formula; symmetry; case; theory; result
FeCoNi; #107; -; MACE-MPA-0 (machine-learned potential); lowest optical phonon at the zone centre (negative if imaginary) 133.9 cm⁻¹
Al4P2AsSb; #160; -; r²SCAN+SOC; "elastic constant C33 154.4 GPa; elastic constant C44 38.08 GPa; Poisson's ratio (Hill average) 0.256; Vickers hardness (empirical estimate) 6.611 GPa; longitudinal speed of sound in a polycrystal 6.373 km/s; transverse speed of sound in a polycrystal 3.651 km/s"
AgCu5Cl6; #156; -1.5% uniaxial strain along [11-20]; LDA; "lattice constant a 3.684 Å; lattice constant c 19.11 Å; density 4.776 g/cm³; mean distance to the nearest neighbour 2.250 Å; shortest distance from Cl to its first shell of neighbours 2.216 Å; longest distance from Cl to its first shell of neighbours 2.433 Å"
B1 silicon carbide; -; -; r2SCAN; density of states within about 0.2 eV of the Fermi level 0.124 states/eV per atom